First-principles data

Compound, Space group, System, Method, Density of states within about 0.2 eV of the Fermi energy [states/eV per atom]
orthorhombic V5Zn, Cmmm, lattice fixed to that of V5Au, GGA-PBEsol, 1.107